Calculated properties

Compound, Symmetry, Method, Shear modulus G [GPa], Young's modulus (Y) [GPa], Poisson's ratio, Crystallographic density D_x [g/cc], Inverse volume compressibility [GPa], Elastic anisotropy (universal index)
Na₂B₂₉, Imm2, r2SCAN, 135, 321, 0.19, 2.40, 170, 0.56
LaPt₂AuSi, P4/nmm, r2SCAN, 25.4, 71.8, 0.41, 12.9, 137, 6.1
Mn2PtSe6, C2/m, r2SCAN+rVV10, 19.2, 48.9, 0.27, 6.51, 29.4, 5.0
ScTa₄Mn₅, P4/mmm, r2SCAN, 91.1, 228, 0.25, 11.3, 149, 0.26
CaCoPdSi2, I-4m2, r2SCAN, 67.0, 167, 0.25, 5.34, 110, 0.07
Ti₄In₂C, I4₁/amd, r2SCAN, 74.7, 188, 0.26, 6.29, 127, 0.27
Ca2Hg, Pnma, r2SCAN, 13.0, 34.1, 0.31, 4.98, 30.2, 1.5
MnRh5Ir2, I4/mmm, r2SCAN, 156, 390, 0.25, 14.3, 262, 0.26